Simulation summary

crystal	symmetry	theory	remark	formation energy [eV/atom]
VGaMn3Se8	No. 160	rMS-RPBEl	doubtful: it includes the strain energy of another functional's geometry	-0.49
GaZn3Pt10Y2	No. 38	DFT-r2SCAN	-	-0.85
mu-phase Ni7Ta6	-	PET-OMat-S (machine-learned potential)	-	-0.26
HgAg2GeO4	No. 40	vdW-DF-cx	doubtful: it includes the strain energy of another functional's geometry	-0.73